Simulation summary

Compound; Space group; Case; Method; Remark; Result
HfO2; Pca21; Zr-for-Hf substitution, charge -1, spin 1/2, about C1 symmetry, nucleus: O with 3 Hf at 2.12 to 2.24 Å and 1 Zr at 2.22 Å, 2.22 Å from the atom with the most spin; r2SCAN on HSE06 geometries; the electron may be partly the host's own; "nuclear quadrupole coupling constant of ¹⁷O 1.21 MHz; site spin magnetisation (Voronoi-cell integration) 0.067 electrons"
WF6 adsorbed on InP(100)-(2×2), ending in P dimers with one H each; -; coverage 0.72 per nm², intact; r2SCAN+rVV10; not checked against measurements; E_ads (negative for stable adsorption) -0.61 eV
Nb2N; P-31m; C trapped at a vacancy of N, the lowest of the inequivalent N sites; PBEsol on rescaled r2SCAN geometries; "not checked against measurements; the lowest interstitial has a host atom off its site, which may take a high barrier to reach; in the undisturbed crystal it would dissolve less, bind to vacancies more strongly and perhaps move faster"; "common logarithm of the vacancy content per matrix atom that puts half of the C in C–vacancy complexes at 100 °C -26.7; common logarithm of the vacancy content per matrix atom that puts half of the C in C–vacancy complexes at 400 °C -14.6; common logarithm of the vacancy content per matrix atom that puts half of the C in C–vacancy complexes at 800 °C -9.1"
gas-phase reaction GaMe2(CH2tBu) → GaMe2 + CH2tBu; -; -; a collision-limit estimate on r2SCAN-D4//PBE0-D3(BJ); not checked against measurements; "upper-limit estimate of log10(k∞ / s⁻¹) at T = 300 °C -5.3; upper-limit estimate of log10(k∞ / s⁻¹) at T = 400 °C -1.6"
interstitial H near the interface of Al2O3 on Ge(001); -; 0.3 Å into the Ge from interface 2, the lower (001) face of Ge against Al2O3, bonded to 1 O at charge +1, bonded to 1 O at charge -1, Fermi level at the VBM of Ge, against H2 molecules; HSE06; "one site in one model; not checked against measurements"; formation energy of the defect with charge q = +1 -0.59 eV
Br-adsorbed W(110) (θ = 1.2 Br/nm², initially adsorbate-free surface); -; removal of one surface atom as W(g), 0.85 nm² slab cell; rev-vdW-DF2//r2SCAN+rVV10; "not checked against measurements; an upper bound"; energy of removal at the most favourable site found, using surface ligands where any are needed 10.12 eV
amorphous InGaZnO_x (In/Ga/Zn molar ratio 1/2/1); -; "O atom (bonded to 1 In, 2 Ga and 1 Zn; 2.67 Å from the defect) at an O vacancy holding one H (charge -1; as H on metal; the missing O was bonded to 1 In and 2 Ga; nearest metals Ga at 1.7 Å, Ga at 2.1 Å, Ga at 2.5 Å, In at 3.2 Å and In at 3.4 Å)"; LAK on r2SCAN geometries; "such values missed their lab check; a learned potential made the glass; metals trap two of the electrons, and in HSE06 such forms are almost never as stable as charge +1; includes a lasting rearrangement of the glass"; electric quadrupole coupling constant C_Q of the O-17 nucleus 1.75 MHz
α-Al2O3(0001) chlorinated to 5.1 terminal Cl and 5.1 bridging OH per nm²; -; "Ti atom (in C9H21O3Ti; bonded to 3 O, and to 3 O of the surface) of the adsorbed product of the step O-H* + Ti(OiPr)4 → O-Ti(OiPr)3* + iPrOH, surface coverage 0.73 nm⁻²"; r2SCAN ΔSCF on r2SCAN+rVV10 geometries; "its lab check passed, but had no case like this; its calibration, in a metal, may not carry over; the product may have lower forms; less sure, as electrons probably drifted into a level that the hole pulls down; less sure for a transition metal in a compound"; Ti 2p3/2 binding energy (referenced to the vacuum level of the adsorbate-free surface, calibrated to one measured line) 464.78 eV